crystal & space group & system & method & remark & result \\
\hline
cubic diamond (carbon) & - & C-S pair (C_i–S_C), charge +1, spin 1/2, about C1 symmetry, nucleus: C with 3 C at 1.43 to 1.53 Å and 1 S at 1.65 Å, 2.19 Å from the atom with the most spin & hybrid DFT (HSE06) & - & A(¹³C) principal value (smallest in magnitude) 50.2 MHz; ¹³C hyperfine tensor eigenvalue with the second-largest absolute value 51.0 MHz; largest-magnitude principal value of the ¹³C hyperfine tensor 65.3 MHz; core-polarization contribution to the ¹³C isotropic hyperfine coupling constant -3.52 MHz \\
the reaction SiH2Br2* → SiHBr2* + H* on Mo/Si-terminated tetragonal MoSi2(110) & - & - & harmonic transition-state theory on rev-vdW-DF2 & this method missed its lab check on barriers; it probably has a faster way to split; no saddle was found on the path & decadic logarithm of the forward rate coefficient in s⁻¹ at 200 °C 13.0; decadic logarithm of the forward rate coefficient in s⁻¹ at 300 °C 13.1; decadic logarithm of the forward rate coefficient in s⁻¹ at 400 °C 13.1; common logarithm of the rate constant of the back reaction in s⁻¹ per site, at 300 °C and unit coverages 12.2; log₁₀ of the surface reaction probability per collision from the gas phase at 300 °C 0.0 \\
zirconium disilicide & Cmcm & C49-type, c < a < b, uniaxial tensile stress along [100], other stress components zero & DFT (r2SCAN) & this method missed its lab check; in r2SCAN an instability sets in before the peak & ideal tensile strength σ_ideal at the first Cauchy stress maximum 25.0 GPa; ratio of theoretical strength to Young's modulus (σ_th/E) 0.122 \\
a-InGaZnO (In:Ga:Zn = 10:1:1) & - & In atom (bonded to 5 O at 2.08 to 2.21 Å), defect-free, melt-quenched sample 7 & LAK on r2SCAN geometries & such values missed their lab check, which had only other elements; a learned potential made the glass & ¹¹⁵In quadrupolar coupling constant C_Q -182 MHz \\